binding of neutral C6H6O2 to [Sn(OH)4(H2O)2] in water yielding [Sn(C6H4O2)(OH)2(H2O)2] and 2 H2O, ligand, in any protonation state: catecholate by LC-ωPBE-D3(BJ)/SMD//B3LYP-D4 with no outer waters (remark: not checked against measurements, and ωB97M-V/SMD's mean absolute error on binding constants is 8.1 log units) => base-10 logarithm of the equilibrium constant at 25 °C 5.5
[WO2(C2H3O2)(OH)3]2- + C2H4O2 = [WO2(C2H3O2)2(OH)2]2- + H2O (aqueous), ligand, in any protonation state: acetate by ωB97M-V/SMD//B3LYP-D4 with 12 explicit outer waters plus a DLPNO-CCSD(T) correction found without them (remark: not checked against measurements, and ωB97M-V/SMD's mean absolute error on binding constants is 1.8 log units) => base-10 logarithm of the equilibrium constant at 25 °C 5.8